DFT results

formula  symmetry  case  method  result
LaPt4Ag  F-43m  In substituting for Ag, 1 in 8  hybrid DFT (HSE06)  density of electronic states g(E) within roughly 0.4 eV on either side of the Fermi level 0.386 states/eV per atom
trigonal TaMo<sub>2</sub>Si<sub>2</sub>C<sub>5</sub>  No. 156  -  DFT (r2SCAN)  density of electronic states g(E) within roughly 0.4 eV on either side of the Fermi level 0.473 states/eV per atom
La2PdAu3Ge4  P-4m2  -  DFT (r2SCAN)  density of electronic states g(E) within roughly 0.4 eV on either side of the Fermi level 0.416 states/eV per atom
B20 nickel monosilicide  -  -  SG4  density of electronic states g(E) within roughly 0.4 eV on either side of the Fermi level 0.359 states/eV per atom
MoSi2-type Cr<sub>2</sub>Al  -  Zn dopant on an Al site (Zn<sub>Al</sub>), 1 out of 9  r²SCAN+rVV10  density of electronic states g(E) within roughly 0.4 eV on either side of the Fermi level 0.716 states/eV per atom
trigonal La<sub>2</sub>Cu<sub>3</sub>Ga<sub>6</sub>  No. 157  neutral antisite Cu on the Ga sublattice (Cu<sub>Ga</sub>) (3-fold site), 33-atom host supercell  DFT (r2SCAN)  density of electronic states g(E) within roughly 0.4 eV on either side of the Fermi level 0.481 states/eV per atom
orthorhombic WPt<sub>2</sub>Ge<sub>3</sub>  No. 26  -  DFT-PBEsol  density of electronic states g(E) within roughly 0.4 eV on either side of the Fermi level 0.238 states/eV per atom; Voigt–Reuss–Hill shear modulus 86.23 GPa; Hill Young's modulus E<sub>H</sub> 225.2 GPa; ν (Hill average) 0.306; polycrystalline longitudinal elastic wave velocity v<sub>l</sub> 4.703 km s⁻¹; transverse wave speed c<sub>T</sub> in a polycrystalline solid 2.488 km s⁻¹
trigonal HfTi<sub>3</sub>Al<sub>2</sub>C<sub>2</sub>  No. 156  neutral C self-interstitial (C<sub>i</sub>), 32-atom host supercell  DFT-PBEsol  density of electronic states g(E) within roughly 0.4 eV on either side of the Fermi level 0.413 states/eV per atom
Sc2Ti2Sn2O  I4/mmm  -  HISS  density of electronic states g(E) within roughly 0.4 eV on either side of the Fermi level 0.656 states/eV per atom
rhombohedral Si<sub>6</sub>C  No. 160  neutral antisite C on the Si sublattice (C<sub>Si</sub>) (site 5 of 12), 42-atom host supercell  DFT-PBEsol  density of electronic states g(E) within roughly 0.4 eV on either side of the Fermi level 0.125 states/eV per atom
Ca3Al2Si2  C2/m  Zn substituting for Al, 1 in 10  DFT-PBEsol  density of electronic states g(E) within roughly 0.4 eV on either side of the Fermi level 0.335 states/eV per atom
orthorhombic Mn<sub>2</sub>FeCo  No. 25  -  DFT (r2SCAN)  density of electronic states g(E) within roughly 0.4 eV on either side of the Fermi level 1.143 states/eV per atom
tetragonal La<sub>2</sub>Cu<sub>3</sub>Ga<sub>4</sub>Al  No. 115  neutral missing Ga atom (V<sub>Ga</sub>) (site 2 of 3), 30-atom host supercell  HSEsol  density of electronic states g(E) within roughly 0.4 eV on either side of the Fermi level 0.418 states/eV per atom
rhombohedral TiTaC<sub>2</sub>  No. 166  -  DFT (LDA)  density of electronic states g(E) within roughly 0.4 eV on either side of the Fermi level 0.281 states/eV per atom
rhombohedral Li<sub>2</sub>BaMg<sub>2</sub>Si<sub>2</sub>  No. 166  Au dopant on a Li site (Au<sub>Li</sub>), 1 out of 14  DFT (r2SCAN)  density of electronic states g(E) within roughly 0.4 eV on either side of the Fermi level 0.131 states/eV per atom
Ir3NiB3  R-3  neutral Ni vacancy, 28-atom cell  hybrid DFT (HSE06)  density of electronic states g(E) within roughly 0.4 eV on either side of the Fermi level 0.285 states/eV per atom